DFT results

[PBEsol] perovskite CaTiO3 with 3 Sn for Ti in 8 formula units, one quasi-random cell, stress-free (remark: not checked against measurements): energy relative to 0.625 perovskite CaTiO3 + 0.375 perovskite CaSnO3 = 39.8 meV per formula unit